Simulation summary

r2SCAN+rVV10 predicts that SiTe2 in I-42d has a mass density of 4.73 g/cc, an energy above the lowest-energy combination of other phases of 3 meV atom⁻¹ and a cohesive energy per atom of 3.35 eV per atom. As measured, SiTe2 (CdI2 type, P-3m1) has a density of 4.39 g/cm³ (pycnometry).
r2SCAN+rVV10 predicts that tetragonal Ca6Sn13Te20 in P4/mmm, no. 123 has a mass density of 5.73 g/cc, an energy above the lowest-energy combination of other phases of 38 meV atom⁻¹, a cohesive energy per atom of 3.53 eV per atom and a N(EF) of 0.26 per eV per atom.
r2SCAN meta-GGA gives trigonal U2Zr6P9 in P-31m, no. 162 a mass density of 6.19 g/cc, an energy above the lowest-energy combination of other phases of 51 meV atom⁻¹, a cohesive energy per atom of 5.84 eV per atom and a N(EF) of 0.57 per eV per atom.
r2SCAN meta-GGA predicts that rhombohedral Ni5Ir2Al5Si3 in R3m, no. 160 (spin-restricted) has a mass density of 7.91 g/cc, a cohesive energy per atom of 5.27 eV per atom and a N(EF) of 0.299 per eV per atom.
r2SCAN meta-GGA gives trigonal NaPt2Al4 in P-3m1, no. 164 a mass density of 6.28 g/cc, a cohesive energy per atom of 4.62 eV per atom and a N(EF) of 0.319 per eV per atom.
r2SCAN meta-GGA gives ScCo2RuB2 in Cmmm a mass density of 7.21 g/cc, an energy above the lowest-energy combination of other phases of 58 meV atom⁻¹, a cohesive energy per atom of 5.83 eV per atom and a N(EF) of 0.47 per eV per atom.
r2SCAN meta-GGA predicts that orthorhombic Sr2Al2O5 in Pbam, no. 55 has a mass density of 4.78 g/cc and a cohesive energy per atom of 5.97 eV per atom.
r2SCAN meta-GGA gives rhombohedral CdSiF6 in R-3, no. 148 a mass density of 4.31 g/cc, an energy above the lowest-energy combination of other phases of -38 meV atom⁻¹ and a cohesive energy per atom of 4.43 eV per atom.
r2SCAN meta-GGA predicts that monoclinic YNbO4 (yttrium niobate) in P2/c, no. 13 has a mass density of 5.57 g/cc, an energy above the lowest-energy combination of other phases of -109 meV atom⁻¹ and a cohesive energy per atom of 7.11 eV per atom. In experiments on YNbO4 (β-fergusonite, C2/c), the density is 5.57 g/cm³ (calculated from cell).
r2SCAN+rVV10 predicts that PdGaSnIrTe2 in P21/c has a mass density of 9.46 g/cc and a cohesive energy per atom of 4.33 eV per atom.
r2SCAN meta-GGA gives cubic Ag3Ga3Te2O12 in Ia-3d, no. 230 a mass density of 6.59 g/cc, an energy above the lowest-energy combination of other phases of 63 meV atom⁻¹ and a cohesive energy per atom of 4.01 eV per atom.
r2SCAN meta-GGA predicts that eulytine-type bismuth germanate has a mass density of 7.06 g/cc, an energy above the lowest-energy combination of other phases of -25 meV atom⁻¹ and a cohesive energy per atom of 4.49 eV per atom. In the lab, it shows a density of 7.13 g/cm³ (298 K).